Computed values

| Formula | Case | Method | Remark | Result |
|---|---|---|---|---|
| interstitial oxygen in amorphous gallium zinc oxide (Ga:Zn = 1:2) | at a site where it rests at charge 0 as a peroxide ion, with O bonded to Zn at 1.96 Å, Ga at 1.98 Å, and O bonded to Ga at 1.89 Å, Zn at 2.08 Å | DD-PBE0 | a learned potential made the glass; not checked against measurements, and a related check on crystals missed; one site in one model | E_CBM - E(−2/0) 2.18 eV; E(−2/0) - E_VBM 1.80 eV |
| interstitial hydrogen in amorphous indium hafnium oxide (In:Hf = 5:1) | 155-atom sample no. 1, Fermi level at the conduction band minimum, against ½H2 | r²SCAN | a learned potential made the glass; the activation energy is too high, to judge by measurements on In-Ga-Zn oxides | formation plus migration energy for long-range diffusion, from the lowest-energy site, charge state +1 0.12 eV |
| reaction Ru(Me-amd)2(CO)2* → Ru(Me-amd)(CO)2* + Me-amd* on Al-terminated RuAl(100) precovered with 14.9 Al per nm² | 1.61 nm² cell, Me-amd: N,N'-dimethylacetamidinate | RPBE//rev-vdW-DF2 | the surface itself rearranges; the layer is metastable; DFT didn't follow the whole path; the reactant is unbound in this method, so this means little | activation barrier relative to the adsorbed reactant 1.53 eV |
| baddeleyite (ZrO₂) | Zr-site Sc (ScZr), charge +1, spin 1, about C1 symmetry, nucleus: O with 1 Sc at 2.19 Å and 2 Zr at 2.19 to 2.30 Å, 2.73 Å from the atom with the most spin | HSE | a lower, rearranged state exists | N_p↑ − N_p↓ in the atom's PAW sphere 0.671 electrons |